DFT results

At the MACE-MPA-0 (machine-learned potential) level, Pd3Cu7 [#12] (-2.4% [001] uniaxial strain) shows an energy relative to the unstrained structure of 4.110 meV/atom and a longitudinal stress in uniaxial tension (+) or compression (−) of -4.382 GPa. According to MACE-MPA-0 (machine-learned potential), Zr3AlN [#63] (-1.5% [001] uniaxial strain) has an energy relative to the unstrained structure of 2.319 meV/atom and a longitudinal stress in uniaxial tension (+) or compression (−) of -2.868 GPa.